DFT results

crystal & case & theory & remark & calculated hole-induced band gap change in the pristine host (jellium model, equal carrier density) [eV] & optical effective mass of the undoped host with the same number of holes in a jellium background [mₑ] & unscreened plasma frequency ħω_p (undoped host, same hole density, compensating jellium) [eV] \\
\hline
aluminum-doped Si$_{3}$Ge (P-4m2) containing 3.8×10²⁰ cm⁻³ of substitutional Al_Ge (3.12% of that sublattice) & ordered-alloy model without spin-orbit coupling, periodic arrangement of neutral dopant atoms, undoped bulk r2SCAN cell dimensions & r²SCAN & the same calculation in HSE06 missed its lab check & 0.008 & 0.324 & 1.27 \\